crystal, symmetry, system, method, remark, result
Ta2NbCN2, Pm, -, RPBE, -, DOS near EF (about ±0.2 eV) 0.224 states/eV per atom
V6GeSi, Pm-3, +0.5% uniaxial strain along [001], DFT-PBE, -, V/N 13.3 A^3/atom
C1 Pb2 Si1, "P-6m2, #187", -, rev-vdW-DF2, doubtful: it relaxed to a cell whose proportions differ from the given one's by over 8%, DOS near EF (about ±0.2 eV) 0.774 states/eV per atom; mean Fermi speed 3.894 10⁵ m/s
Cd2 S1 Se1, "P3m1, #156", "P3m1 ordering, 12% unlike pairs", vdW-DF-C09, doubtful: it includes the strain energy of another functional's geometry, formation energy per atom -0.62 eV per atom